Calculated properties

underdense amorphous InGaZnO4 of density 4.75 g/cm³, Ga atom (bonded to 4 O at 1.82 to 1.88 Å) (the highest in coupling of 3 such), defect-free, quenched sample 2; HSE06 on r²SCAN geometries (remark: such values missed their lab check; a learned potential made the glass); nuclear quadrupole coupling constant C_Q of ⁷¹Ga: 13.9 MHz